Computed values

Task: estimate the r2SCAN+rVV10 result for gadolinium dichloride (space group P63/mmc).
Answer: computed least direct gap 1.42 eV

Task: estimate the DFT-r2SCAN result for doubly ordered perovskite WNiYNaO6.
Answer: computed least direct gap 2.58 eV

Task: estimate the DFT-HSE06 result for Cd4Te3O11(TeO3) (space group P-1).
Answer: computed least direct gap 3.73 eV, computed band gap with spin-orbit coupling 3.72 eV, density 6.56 g/cm³ and energy above competing phases 8 meV/atom

Experiment gives BiCuOSe (P4/nmm) a band gap of 0.8 eV (ZrSiCuAs type, indirect) and a density of 8.9 g/cm³ (ZrCuSiAs type, 298 K, theoretical density from lattice parameters).
Q: What does DFT-HSE06 give for bismuth copper oxyselenide (space group P4/nmm)?
A: The computed least direct gap is 1.26 eV, the computed band gap with spin-orbit coupling is 0.74 eV, the density is 8.83 g/cm³ and the energy above competing phases is -43 meV/atom.